DFT results

4H-SiC (P63mc), C on Si's site next to a vacancy of Si, 4H polytype, charge -3, spin 1/2, on the hexagonal site of Si and the quasi-cubic site of Si, about Cs symmetry, nucleus: C with 4 C at 1.57 to 1.69 Å, part of the defect, 1.57 Å from the atom with the most spin by DFT-HSE06 → smallest-magnitude principal value of the ¹³C hyperfine tensor -28.8 MHz, ¹³C hyperfine tensor eigenvalue with the second-largest absolute value -30.9 MHz, A(¹³C) principal value (largest in magnitude) -31.3 MHz, core polarisation term of the ¹³C isotropic HFCC 4.10 MHz